Within PBE, a sheet of ReSSe is found to have a density of electronic states g(E) within roughly 0.4 eV on either side of the Fermi level of 0.740 states/eV per atom.

Within MACE-MPA-0 (machine-learned potential), CdZrO₃ (cadmium zirconate) [R32, no. 155] is found to have a bulk elastic modulus of 129 GPa.

Within r2SCAN+rVV10, a neutral Si-on-Co antisite in CoNi2Si6 [C2/m] (36-atom cell, from the pure elements) (remark: doubtful: it includes the strain energy of another functional's geometry) is found to have a formation energy of 4.27 eV.

NaCl-type barium oxide was studied in PBE (remark: doubtful: it includes the strain energy of another functional's geometry), where its enthalpy of formation equals -2.50 eV/atom. When BaO (Fm-3m) is measured, the formation enthalpy is -554 kJ/mol, or -2.87 eV/atom (298 K).

TaN (tantalum nitride) [I4₁md, no. 109] was studied in HSE06@PBE, where its computed electronic band gap equals 1.00 eV. When TaN (ε, hexagonal, P-62m) is measured, the band gap is 0 eV (a metal, no gap).

The (001) surface plane of rutile vanadium dioxide (slab thickness = 5.6 Å) was studied in PBE+U, where its E_vac − E_CBM equals 4.95 eV.

The (110) surface of bcc Fe [Im-3m] (4.0 Å film) was studied in PBE, where its magnetic moment per atom equals 2.64 Bohr magnetons per atom.

Within BLYP, the (001) surface plane of theta-alumina (slab thickness = 11.0 Å) (remark: doubtful: it includes the strain energy of another functional's geometry) is found to have a specific surface energy of 1.46 J/m2. Measurements on Al2O3 (phase not stated) find a mean surface energy of 0.905 J/m² (face).

The point defect Cl_Se in SiSe₂ (silicon diselenide) [Ibam, no. 72] (4.17% Cl doping) was studied in PBE+D3(BJ) (remark: doubtful: the cell may not be fully relaxed), where its cell parameter a equals 5.741 Å, its b equals 9.583 Å, its unit-cell parameter c equals 5.822 Å, its average distance from the dopant site to its 2 nearest neighbors equals 2.335 Å and its change in average atomic volume equals -1.010 %.

The (010) surface plane of YSc₂N₃ (yttrium scandium nitride) [Immm, no. 71] (slab thickness = 4.6 Å) was studied in LDA (remark: doubtful: it includes the strain energy of another functional's geometry), where its specific surface energy equals 1.38 J/m2.

Within r2SCAN, ZrN (zirconium nitride) [P6₃/mmc, no. 194] (remark: doubtful) is found to have an average Fermi velocity of 4.755 10⁵ m/s.

The (11-20) surface of NaYAsBr [R3m] (8.2 Å film) was studied in LDA, where its computed Eg (direct) equals 1.524 eV.

Within LAK, S substituting for B in alpha-MoB2 [P6/mmm] (1 in 16) is found to have a substitution energy E_sub of 3.04 eV.

W4S5SeTe2 [Cm] was studied in r2SCAN+D3(BJ), where its cell parameter a equals 26.51 Å, its b equals 3.269 Å, its unit-cell parameter c equals 5.661 Å and its β (conventional cell) equals 102.3 degrees.

Within PBEsol, Ga₂AlN₃ (gallium aluminum nitride) [P3m1, no. 156] is found to have an enthalpy of formation of -0.91 eV/atom.

The point defect Hᵢ× in rock-salt tin monophosphide [Fm3̄m, no. 225] (32-atom simulation cell) was studied in PBEsol, where its maximum atomic displacement in the host lattice equals 0.296 Å.

AsP [R3m, no. 160] was studied in LDA, where its V/N equals 18.0 Å³ per atom.

The (010) surface plane of SnGeSb₂Te₅ [Cm, no. 8] (slab thickness = 12.2 Å) was studied in PBE, where its ionization potential equals 4.45 eV.

A neutral Se vacancy (site 1 of 4) in NbW3Se8 [Pmm2] (24-atom cell, from the pure elements) was studied in PET-OMAD-S (machine-learned potential) (remark: doubtful: it includes the strain energy of another functional's geometry), where its formation energy equals 3.42 eV.

Within PBEsol, a 2D form of Sn₄Te₅SSe₂ is found to have a density of electronic states g(E) within roughly 0.4 eV on either side of the Fermi level of 0.306 states/eV per atom and a mixing energy relative to isostructural Sn₂S₃Se and Sn₂Te₃Se sheets of 12.89 meV/atom.

The (100) surface plane of RuNiSi₂ (ruthenium nickel silicide) [P2₁, no. 4] (slab thickness = 13.7 Å) was studied in WC (remark: doubtful: it includes the strain energy of another functional's geometry), where its specific surface energy equals 2.73 J/m2.

Within PBE+D3(BJ), Hf2ZrSe6 [C2/m] is found to have a V/N of 24.3 Å³ per atom.

delafossite PtCoO₂ was studied in SevenNet-0 (machine-learned potential), where its V/N equals 10.6 Å³ per atom.

N substituting for H in epsilon-ZrH2 [I4/mmm] (1 in 32) was studied in SevenNet-0 (machine-learned potential), where its substitution energy E_sub equals -0.71 eV.